When NaLa2TlS4 [P2/m] is calculated with HSE06, the E_f is -1.83 eV/atom.
When LaSc2Si4 [Immm] (-1% equibiaxial strain in (001)) is calculated with MACE-MPA-0 (machine-learned potential), the mean atomic volume is 19.3 A^3/atom.